Simulation summary

Ti2GeH (I4/mcm)
functional: r2SCAN
volume-specific absorption cross-section σ_abs/V of a small sphere in H₂O (400–700 nm): 14 μm²/μm³
volume-specific absorption cross-section σ_abs/V of a small sphere in H₂O (700–1350 nm): 5.3 μm²/μm³

La6ZnSb2 (P-62m)
functional: r2SCAN+rVV10
average volume per atom: 32 Å³ per atom